Calculated properties

harmonic transition-state theory on RPBE//rev-vdW-DF2 run on the reaction Mo(OH)* + H* → Mo* + H2O* on Mo(111) (remark: the saddle is only one stage's, and another may be higher; DFT didn't follow the whole path) finished: log10(kf/s⁻¹) at 200 °C, per site at unit coverages = -6.7, log10(kf/s⁻¹) at 300 °C, per site at unit coverages = -3.2, log10(kf/s⁻¹) at 400 °C, per site at unit coverages = -0.7, log10 of the reverse reaction rate per site in s⁻¹ at unit coverages and 300 °C = 8.3
harmonic transition-state theory on optB88-vdW//rev-vdW-DF2 run on elementary step *Al(CH3)3 + *RhCl(CO)2 → *Al(CH3)3Cl + *Rh(CO)2 on the Rh(111) surface (remark: the same calculation in rev-vdW-DF2 missed its lab check on barriers; only an estimate, as no saddle converged) finished: log10(kf/s⁻¹) at 200 °C, per site at unit coverages = 1.8, log10(kf/s⁻¹) at 300 °C, per site at unit coverages = 3.4, log10(kf/s⁻¹) at 400 °C, per site at unit coverages = 4.6
harmonic transition-state theory on optB88-vdW//rev-vdW-DF2 run on elementary step *Al(CH3)3 + *RuCl2(CO)3 → *Al(CH3)3Cl + *RuCl(CO)3 on the Ru(0001) surface (remark: the same calculation in rev-vdW-DF2 missed its lab check on barriers; only an estimate, as no saddle converged; further bonds break past the saddle) finished: log10(kf/s⁻¹) at 200 °C, per site at unit coverages = 6.7, log10(kf/s⁻¹) at 300 °C, per site at unit coverages = 7.6, log10(kf/s⁻¹) at 400 °C, per site at unit coverages = 8.3
harmonic transition-state theory on rev-vdW-DF2 run on H loss from cyclo[C(CH3)CH2CH2CH2CH2]* to the surface, giving cyclo[C(CH3)CH2CH2CH2CH]* + H*, on Ir(211) (remark: this method missed its lab check on barriers) finished: 200 °C forward rate constant, log10(k/s⁻¹) = 13.0, 300 °C forward rate constant, log10(k/s⁻¹) = 13.1, 400 °C forward rate constant, log10(k/s⁻¹) = 13.1, log10 of the reverse reaction rate per site in s⁻¹ at unit coverages and 300 °C = 3.6